r2SCAN gives a neutral Cu vacancy (site 1 of 2) in tetragonal Cu3FeZr4 (P4/mmm, tetragonal) (32 atoms/cell) a density of states within about 0.4 eV of the Fermi level of 0.833 states/eV per atom, a spin polarisation near the Fermi level of -8.71 % and a largest spin moment on one atom of 1.900 μB. HSE06 predicts that Cl substituting for B in trigonal B2Pt6Y (P-31m, trigonal) (1-in-6 replacement) has a density of states within about 0.4 eV of the Fermi level of 0.257 states/eV per atom. r2SCAN predicts that orthorhombic AgGa2LaRh (Cmme, orthorhombic) has a density of states within about 0.4 eV of the Fermi level of 0.505 states/eV per atom. PBEsol gives Ga substituting for Pt in hexagonal Pd3Pt (P-6m2, hexagonal) (1-in-9 replacement) a density of states within about 0.4 eV of the Fermi level of 1.557 states/eV per atom. HSE06 predicts that rhombohedral Pd8Pt4Sc15TaZn4 (R3m, rhombohedral) has a density of states within about 0.4 eV of the Fermi level of 0.531 states/eV per atom. LDA predicts that a neutral Y-on-Pd antisite defect in orthorhombic Ga2PdY (Cmcm, orthorhombic) (32 atoms/cell) has a density of states within about 0.4 eV of the Fermi level of 0.457 states/eV per atom. r2SCAN predicts that tetragonal CoNiSb2Zr2 (I-42d, tetragonal) has a density of states within about 0.4 eV of the Fermi level of 0.455 states/eV per atom. HSE06 predicts that Ti2WNi (Fm-3m) has a density of states within about 0.4 eV of the Fermi level of 0.405 states/eV per atom.